Simulation summary

BaMoO4 [P21/m] by mBEEF -> formation energy per atom -2.8 eV atom⁻¹; vs measured: BaMoO4 (I41/a): formation enthalpy -370 kcal/mol, or -2.67 eV/atom (298 K)
rhombohedral Y2BiTe [R-3m, rhombohedral] by hybrid DFT (HSE06) -> formation energy per atom -1.4 eV atom⁻¹
rhombohedral ordered Ge0.7Si0.3 [R3m, rhombohedral] by DFT (LDA) -> formation energy per atom 0.0 eV atom⁻¹
tetragonal CdGa2O4 [P-42m, tetragonal] by r2SCAN+D3(BJ) (remark: doubtful: it includes the strain energy of another functional's geometry) -> formation energy per atom -1.7 eV atom⁻¹; vs measured: CdGa2O4 (cubic): formation enthalpy -2.0071 eV/atom (298 K)
LiMgHgBi [F-43m] by PET-OMat-S (machine-learned potential) -> formation energy per atom -0.3 eV atom⁻¹
Ti4Bi2SbAs5 [Pm] by DFT (PBEsol) -> formation energy per atom -0.5 eV atom⁻¹
cubic ScTiFe4 [F-43m, cubic] by r2SCAN+rVV10 (remark: doubtful) -> formation energy per atom -0.2 eV atom⁻¹
tetragonal ZrIn2Ga [I4/mmm, tetragonal] by r2SCAN+D3(BJ)-ATM -> formation energy per atom -0.4 eV atom⁻¹
monoclinic MgZn2PBr3 [Pm, monoclinic] by optPBE-vdW -> formation energy per atom -1.0 eV atom⁻¹
rhombohedral ordered Cd0.8Zn0.2S0.8Se0.2 [R3m, rhombohedral] by r2SCAN+rVV10 -> formation energy per atom -0.8 eV atom⁻¹
zircon LuVO4 by DFT (LDA) -> formation energy per atom -3.3 eV atom⁻¹
triclinic MgIn2SeSTe2 [P1, triclinic] by DFT (r2SCAN) -> formation energy per atom -0.8 eV atom⁻¹
Fr2CsAgF6 [Fm-3m] by LAK (remark: doubtful: it includes the strain energy of another functional's geometry) -> formation energy per atom -2.3 eV atom⁻¹
TiGeO4 [C2221] by vdW-DF-cx (remark: doubtful: it includes the strain energy of another functional's geometry) -> formation energy per atom -2.3 eV atom⁻¹
rhombohedral TiSnPtS6 [R3, rhombohedral] by DFT (LDA) -> formation energy per atom -0.8 eV atom⁻¹
trigonal Sn3TiS7Te [P3m1, trigonal] by DFT (LDA) (remark: doubtful: it includes the strain energy of another functional's geometry) -> formation energy per atom -0.7 eV atom⁻¹
tetragonal LaIn2Al [P4/mmm, tetragonal] by SCAN (remark: doubtful: it includes the strain energy of another functional's geometry) -> formation energy per atom -0.5 eV atom⁻¹
monoclinic Sn2PbSi5 [Cm, monoclinic] by r2SCAN+SOC -> formation energy per atom 0.2 eV atom⁻¹
orthorhombic CaLaPt4 [Immm, orthorhombic] by PET-OMat-S (machine-learned potential) -> formation energy per atom -0.9 eV atom⁻¹
monoclinic TaSi4GeC4 [Cm, monoclinic] by PET-OMat-S (machine-learned potential) -> formation energy per atom 0.1 eV atom⁻¹
rhombohedral SrSnF6 [R-3m, rhombohedral] by PET-MAD-S 1.6+D3(BJ) (machine-learned potential) -> formation energy per atom -3.4 eV atom⁻¹
cubic Zr3In [Pm-3n, cubic] by DFT (LDA) -> formation energy per atom -0.3 eV atom⁻¹
rhombohedral ordered In0.75Ga0.25Te [R3m, rhombohedral] by rVV10 -> formation energy per atom -0.3 eV atom⁻¹
tetragonal RuCu8 [I4/mmm, tetragonal] by DFT (PBEsol) -> formation energy per atom 0.1 eV atom⁻¹
rhombohedral Hf5Ga2C3 [R-3m, rhombohedral] by PET-OMAD-S (machine-learned potential) -> formation energy per atom -0.9 eV atom⁻¹
orthorhombic ordered V3W0.5Mo0.5 [Amm2, orthorhombic] by hybrid DFT (HSE06) (remark: doubtful: it includes the strain energy of another functional's geometry) -> formation energy per atom -0.1 eV atom⁻¹
trigonal RuRh2Ag [P3m1, trigonal] by MACE-MPA-0 (machine-learned potential) -> formation energy per atom 0.2 eV atom⁻¹
monoclinic LuNbS2O2 [C2, monoclinic] by DFT (r2SCAN) -> formation energy per atom -2.3 eV atom⁻¹
SrIrZn2 [R3m] by TM (remark: doubtful: it includes the strain energy of another functional's geometry) -> formation energy per atom -0.2 eV atom⁻¹
orthorhombic Bi2Se2Te [Immm, orthorhombic] by r2SCAN+SOC (remark: doubtful: it includes the strain energy of another functional's geometry) -> formation energy per atom -0.2 eV atom⁻¹; vs measured: Bi2Se2Te (R-3m): formation enthalpy -128 kJ/mol
orthorhombic TiIr [Cmmm, orthorhombic] by DFT (PBEsol) -> formation energy per atom -0.9 eV atom⁻¹
Zr6RuIn2 [P-62m] by SevenNet-l3i5 (machine-learned potential) -> formation energy per atom -0.3 eV atom⁻¹